crystal & space group & system & method & result \\
\hline
LaYO3 & R3c & compare: mixture & LDA & volume in LDA 14.99 Å³ per atom; formation energy in LDA -3.787 eV per atom \\
Cs2Rb5CuF9 & C2/m & - & r2SCAN & calculated least direct gap 2.36 eV \\
Fe$_3$O(TeO$_3$)$_3$Cl & P2$_1$/c, #14 & - & r2SCAN+U & shear modulus 40.4 GPa; Young's modulus 101 GPa \\
gadolinium platinum boride GdPt$_3$B$_2$ & P6/mmm, #191 & - & r2SCAN & largest atomic moment 7.22 μB; magnetisation 1.03 T; size of the spin polarisation at Fermi level 21 %; lead of parallel spins over the best other order 3 meV per magnetic atom \\